compound	symmetry	method	density of states within about 0.2 eV of the Fermi energy [states/eV per atom]
ordered W0.5Mo0.5Si2	#123	optB88-vdW	0.083